{"formula": "SrBiS2Cl", "sg": "C2/m", "xc": "PBEsol", "transverse wave speed cT in a polycrystalline solid [km s⁻¹]": 1.557, "θD^el [K]": 170.6}
{"formula": "Hf6Te3Se", "sg": "Amm2", "xc": "HSE12s", "calculated E_gap [eV]": 0.00}
{"formula": "TiRh₇", "sg": "Fm3̄m, cubic", "xc": "GFN1-xTB (tight binding)", "lowest optical-branch frequency at the BZ center (negative for an imaginary mode) [1/cm]": 104.1}
{"formula": "Ta₄WRu₃", "sg": "P4/mmm, tetragonal", "xc": "HSE06", "density of states within about 0.2 eV of the Fermi energy [states/eV per atom]": 0.628}